Simulation summary

- Mo3W (Fm-3m), manganese at the molybdenum position (next to 8 Mo), 1 in 24: SCAN+rVV10 (remark: doubtful: the moment doesn't fit the electron count, so bands are partly filled on this k-mesh) net spin moment of the cell 3.223 μB, largest spin moment on one atom 3.433 μB
- 2H-tungsten(IV) selenide (P63/mmc): LDA calculated widest gap near the Fermi level 0.961 eV, calculated gap between filled and empty levels 0.961 eV; vs observed: band gap = 1.2 eV (layer-type)
- nickel(II) antimonate (P42/mnm): PET-OMat-S (machine-learned potential) elastic constant C44 90.39 GPa, Poisson's ratio (Hill average) 0.304
- Al4Ga2N3As3 (P3m1), silicon at the aluminum position (next to 4 As), 1 in 12: HSE density of states within about 0.4 eV of the Fermi level 0.101 states/eV per atom
- low-cristobalite AlPO4 (C2221), (110) surface, 5.1 Å film: r²SCAN surface energy 0.7 J/m2
- MnCrVTi (F-43m): LDA density of states within about 0.2 eV of the Fermi level 1.077 states/eV per atom, mean Fermi velocity 3.956 10⁵ m/s
- Fe2Pt2Ni3 (I4/mmm), (101) surface, 7.8 Å film: r²SCAN work function 4.5 eV
- AlW3Mo2 (Cm): r²SCAN density of states within about 0.4 eV of the Fermi level 0.511 states/eV per atom, shear modulus (Hill average) 125.3 GPa, Young's modulus (Hill average) 323.2 GPa, energy of mixing from Mo5Al and W5Al in the C2/m structure -14.32 meV/atom, Poisson's ratio (Hill average) 0.290, longitudinal speed of sound in a polycrystal 5.569 km/s
- Pt3SnS8, sheet: vdW-DF-cx ionization energy 6.2 eV
- W5Mo7 (P2/m), neutral Mo vacancy (site 2 of 4), 24-atom cell, W-rich: SCAN+rVV10 (remark: doubtful: it includes the strain energy of another functional's geometry) defect formation energy 3.6 eV
- PdBaSb2 (P21/m), neutral palladium vacancy, 32-atom cell, from the pure elements: optB88-vdW defect formation energy 0.9 eV
- Ti3SiO8 (P2/m), bismuth at the silicon position, 1 in 4: DD-RSH-CAM calculated gap between filled and empty levels 1.638 eV, net spin moment of the cell 1 μB, largest spin moment on one atom 0.242 μB
- Rh2Au2Ge2Se5S3 (Cm): HSE calculated band gap 0.9 eV
- Ni2NpSi2 (I4/mmm), aluminum at the silicon position, 1 in 16: GGA-PBEsol density of states within about 0.4 eV of the Fermi level 1.703 states/eV per atom, spin polarisation near the Fermi level -0.34 %, net spin moment of the cell 0.679 μB, largest spin moment on one atom 3.261 μB
- Zn4MgSe5 (100) surface (I-4), 18.0 Å film: GGA-PBEsol ionization energy 5.8 eV
- Pt3RhCa2Si4 (P-4m2), neutral platinum vacancy (4-fold site), 40-atom cell: HSE density of states within about 0.4 eV of the Fermi level 0.320 states/eV per atom